DFT results

HSE12 predicts that the tin calcium fluoride SnCaF4 (space group P4/mmm) has a calculated lowest direct bandgap of 5.416 eV. DD-r²SCANH predicts that the cadmium magnesium oxide CdMg2O3 (space group P-3m1) has a calculated lowest direct bandgap of 4.828 eV. mBJ predicts that the beryllium zinc sulfide BeZn2S3 (space group R3m) has a calculated lowest direct bandgap of 4.292 eV. HSE06 gives the indium aluminum phosphide InAl3P4 (space group P3m1) a calculated lowest direct bandgap of 2.498 eV. GW (G0W0 from r²SCAN) gives thortveitite-type In2O7Si2 (-1.6% uniaxial strain along [010]) a calculated lowest direct bandgap of 5.414 eV. r2SCAN gives the yttrium scandium oxide YScO4 (space group Cm) (at 6 GPa) a calculated lowest direct bandgap of 4.262 eV. HSE06 predicts that Mg4SeTe3 (space group R3m) (-0.8% biaxial strain in the (0001) plane) has a calculated lowest direct bandgap of 2.797 eV. N12-SX predicts that the beryllium telluride BeTe (space group F-43m) (+1.5% uniaxial strain along [001], other dimensions held) has a calculated lowest direct bandgap of 4.405 eV. As measured, unstrained BeTe (zinc blende, F-43m) has a smallest direct gap of 4.1 eV (300 K, optical reflection). vdW-DF3-opt1 predicts that Mg3CdO4 (space group Pmmm) (-0.75% uniaxial strain along [100]) has a calculated lowest direct bandgap of 2.688 eV. HSE06 predicts that the gallium aluminum arsenide Ga2AlAs3 (space group P63mc) has a calculated lowest direct bandgap of 1.598 eV. HSE06 predicts that the yttrium silver indium oxide Y3Ag4InO8 (space group R-3m) has a calculated lowest direct bandgap of 3.231 eV. HSE06 predicts that cubic InP (space group F-43m) (+2.4% uniaxial strain along [110], other dimensions held) has a calculated lowest direct bandgap of 1.161 eV. Measurements on unstrained InP (F-43m) find a band gap of 1.35 eV (300 K).